We ran r2SCAN on a nitrogen–tin defect pair (N_i–Sn_Si) in diamond cubic Si (charge 0, Cs symmetry, local vibrational mode: the 3rd highest of 3, mostly of atoms other than the defect's N) and found that its vibrational frequency in the harmonic approximation is 539 1/cm and its harmonic vibrational frequency (64-site supercell, single k-point) is 544 1/cm.